Computed values

O1-nickel dioxide in P3̄m1, Cr_Ni, 1 out of 9
functional: HSE12s
calculated widest DOS gap near the Fermi level E_F: 2.150 eV
calculated occupied-unoccupied gap: 2.150 eV
total spin magnetic moment of the cell: 2 μB
maximum spin magnetic moment on a single atom: 1.818 μB

Ge2 Hf1 O8 Ti1 in Imm2, neutral Ti_Ge (site 2 of 2), 24-atom supercell
functional: HSE06
calculated widest DOS gap near the Fermi level E_F: 3.641 eV
calculated occupied-unoccupied gap: 3.641 eV

Ga2GeO5 in Pnnm
functional: mTASK
calculated widest DOS gap near the Fermi level E_F: 4.560 eV
calculated occupied-unoccupied gap: 4.560 eV

lutetium stannate in Fd3̄m, Cd_Lu, 1 out of 8
functional: HSE06
calculated widest DOS gap near the Fermi level E_F: 4.037 eV
calculated occupied-unoccupied gap: 0.000 eV
total spin magnetic moment of the cell: 1 μB
maximum spin magnetic moment on a single atom: 0.078 μB

tetragonal zirconium oxysulfide in P4/nmm
functional: DD-RSH-CAM
calculated widest DOS gap near the Fermi level E_F: 1.702 eV
calculated occupied-unoccupied gap: 1.702 eV

Al6 B1 Ga1 N8 in F4̄3m
functional: HSE06
calculated widest DOS gap near the Fermi level E_F: 4.488 eV
calculated occupied-unoccupied gap: 4.488 eV

osmium tetrabromide in Cmmm, Sb_Os, 1 out of 6
functional: HSE06
remark: doubtful: the moment doesn't fit the electron count, so bands are partly filled on this k-mesh
calculated widest DOS gap near the Fermi level E_F: 0.409 eV
calculated occupied-unoccupied gap: 0.000 eV
total spin magnetic moment of the cell: 2 μB
maximum spin magnetic moment on a single atom: 1.494 μB

Ga2 Se2 Te1 in I4₁md, Sn_Te, 1 out of 8
functional: DD-r²SCANH+SOC
calculated widest DOS gap near the Fermi level E_F: 1.710 eV
calculated occupied-unoccupied gap: 1.710 eV